Compound, Symmetry, Method, Result
Mg1 S2, "Pa-3, no. 205", DFT (r2SCAN), gap slope with pressure 12.4 meV/GPa; calculated gap slope with log volume -0.83 eV; calculated least direct gap slope with log volume 1.17 eV; hydrostatic bulk modulus 66.4 GPa
VWCoIr, Pmmm, DFT (r2SCAN), permittivity at 633 nm (ε1) 1.8; permittivity at 633 nm (ε2) 39
Hf1 La1 Pt1, "P4/nmm, no. 129", DFT (r2SCAN), "electrons per atom (filled shells, La 5d) 2.3; band centre from the Fermi level (filled shells, La 5d) -1.54 eV; electrons per atom (filled shells, La 4f) 0.1; band centre from the Fermi level (filled shells, La 4f) -1.67 eV; electrons per atom (filled shells, Hf 5d) 2.9; band centre from the Fermi level (filled shells, Hf 5d) -2.48 eV"
Cs4 Sb2 Zn1, "R-3m, no. 166", r2SCAN+rVV10, hole mass (in the ab plane) 1.7 m_e; hole mass (along c) 1.6 m_e
Cm2AsSe, R-3m, r2SCAN+rVV10, calculated band gap with spin-orbit coupling 0.00 eV
NaCuNpBr6, P-31c, r2SCAN+U+rVV10, mean Bader charge (Na) 0.88 e; mean Bader charge (Cu) 0.61 e; mean Bader charge (Np) 2.15 e; mean Bader charge (Br) -0.60 e
Cu5 Pd1 Pt2, "I4/mmm, no. 139", DFT (r2SCAN), permittivity at 633 nm (ε1) -12; permittivity at 633 nm (ε2) 20
Ge1 Ni2 Pt8, "C2/m, no. 12", DFT (r2SCAN), field gradient Vzz (Ni) 3.18 ×10²¹ V/m²; field gradient's asymmetry (Ni) 0.82; quadrupole coupling size (Ni) 12.4 MHz; highest NQR line (Ni) 6.89 MHz; field gradient Vzz (Ge) -6.07 ×10²¹ V/m²; field gradient's asymmetry (Ge) 0.93
Co3 Ru1 Ta2, "P63/mmc, no. 194", DFT (r2SCAN), magnetic moment 0.0 μB/atom
Ce3Th3O11, Pm, r2SCAN+U, states at the Fermi level per eV per atom of its element (Ce 5d) 0.045; states at the Fermi level per eV per atom of its element (Ce 4f) 3.22; states at the Fermi level per eV per atom of its element (Th 6d) 0.010; states at the Fermi level per eV per atom of its element (Th 5f) 0.011; states at the Fermi level per eV per atom of its element (O 2p) 0.016
Ca2 F8 Hg1 Na1, "Pmmm, no. 47", hybrid DFT (HSE06), sizes of the largest moments within atomic spheres (Hg) 0.33 μB; sizes of the largest moments within atomic spheres (F) 0.17 μB
Ca2Ir, I4/mcm, DFT (r2SCAN), interband ε2 (3 eV) 10; interband ε2 (5 eV) 4.6